{"compound": "W(110) (clean surface)", "system": "(cyclopentadienyl)tris(dimethylamido)hafnium adsorbed on a full inhibitor layer of pyrrole (bound by pyrrole → C4H4N* + ½ H2; 4.7 per nm²), slab cell with a surface area of 1.48 nm²", "method": "rev-vdW-DF2//r²SCAN+rVV10", "remark": "not checked against measurements", "E_ads of the molecule (negative = bound) [eV]": -0.93}
{"compound": "dimerized Si(100)-(2×1) surface saturated with one H atom per dimer atom", "system": "tricarbonyl(trimethylenemethane)ruthenium adsorbed on a full inhibitor layer of butylphosphonic acid (bound by BuPO3H2 + H* → PC4H10O3* + H2; 5.1 per nm²), slab cell with a surface area of 1.18 nm²", "method": "rev-vdW-DF2//r²SCAN+rVV10", "remark": "not checked against measurements", "E_ads of the molecule (negative = bound) [eV]": -0.38}
{"compound": "Pt(111) (clean surface)", "system": "bis(cyclopentadienyl)dimethylhafnium adsorbed, slab cell with a surface area of 1.07 nm²", "method": "rev-vdW-DF2//r²SCAN+rVV10", "remark": "this method missed its lab check on desorption; a lower, reacted state exists; its electronic state is in doubt", "E_ads of the molecule (negative = bound) [eV]": -1.64}
{"compound": "amorphous Al2O3 with 7.2 OH per nm²", "system": "MoO2Br2 adsorbed on a full inhibitor layer of acetic acid (bound by AcOH + OH* → C2H3O2* + H2O; 5.4 per nm²), 1.11 nm² cell", "method": "r²SCAN+rVV10", "remark": "not checked against measurements; one patch of a glass that a learned potential made; the reference layer relaxed to a lower form; the slab has a lower form", "E_ads of the molecule (negative = bound) [eV]": -0.94}